Simulation summary

- amorphous InGaZnO4 (cooled at 270 K/ps), O atom (bonded to 3 In and 1 Zn; 3.40 Å from the defect) at interstitial H (charge -1; as H on metal; nearest metals In at 1.8 Å, Zn at 2.0 Å, Zn at 2.5 Å, Ga at 3.2 Å and Zn at 3.2 Å): r²SCAN (remark: not checked against measurements; a learned potential made the glass; usually not the lowest form at this charge; includes a lasting rearrangement of the glass; without the cell's charged background, about 0.2 eV higher per unit of positive charge; with the core hole its sign may differ) initial-state O 1s core-level binding energy shift relative to the O average in the defect-free film -0.88 eV, ΔEB(O 1s, initial state) with respect to the same site in the defect-free cell -0.85 eV